Task: estimate the r2SCAN result for tetragonal AsCl5Fr2 (I4mm, No. 107) (+1.5% biaxial strain parallel to (001)).
Answer: total (electronic + ionic) dielectric constant 6.8

Task: estimate the PBEsol result for rhombohedral Ga4MgO8Zn (R3m, No. 160).
Answer: total (electronic + ionic) dielectric constant 11.1